At the r²SCAN level, W at a Σ = 7 (321)[-111] symmetric tilt boundary in BCC Mo (substituting for Mo 2.0 Å from the boundary plane, one solute atom per 0.93 nm²) (remark: this method missed its lab check) shows a solute binding energy relative to a substitutional site in bulk Mo, negative if bound of 0.06 eV.